## Li2VIO7 in P-1
r2SCAN+U results
density: 4.25 g/cm³